DFT results

Formula & Case & Method & Remark & EB(Mo 3d5/2) (EF = 0, calibrated to one experimental line) [eV] & Mo 3d5/2 core-level shift with respect to the substrate line [eV] \\
\hline
bare Mo(110) slab & surface Mo atom (bonded to 10 Mo, and to 2 N of the adsorbate; level with the adsorbate-free surface's top heavy atom; one of 2 alike) beside reacted N2O (split into N2 (on Mo) and O (on Mo)), adsorbed at an areal density of 0.89/nm² & PBEsol ΔSCF on r2SCAN+rVV10 geometries & other products may be lower & 227.85 & -0.05 \\